Calculated properties

r2SCAN meta-GGA gives an O atom (bonded to 2 In and 1 Ga; 3.25 Å from the defect) at an O vacancy holding two H (charge +2; as one H on metal and a hydroxyl; the missing O was bonded to 2 In and 2 Zn; nearest metals Zn at 1.7 Å, Zn at 1.9 Å, In at 2.9 Å, In at 3.4 Å and Ga at 3.5 Å) in a-InGaZnO$_4$ model prepared by cooling at 270 K/ps (remark: not checked against measurements; a learned potential made the glass; includes a lasting rearrangement of the glass; without the cell's charged background, about 0.2 eV higher per unit of positive charge; with the core hole its sign may differ) an O 1s binding energy shift without final-state effects, relative to the O average in the defect-free film of -0.88 eV and an O 1s BE shift (initial state only, same atom, defective minus pristine) of -0.07 eV.

rev-vdW-DF2//r2SCAN+rVV10 predicts that the reaction O(surface) + 2 HF(g) → 2 F(surface) + H2O(g) on F-terminated α-cristobalite SiO$_2$(101) surface (4.9 F/nm²) after replacement of 0.6 O atoms per nm² with 2 F each (1.63 nm² cell) (remark: not checked against measurements) has a mean differential reaction energy over the range from zero to this coverage of -0.71 eV.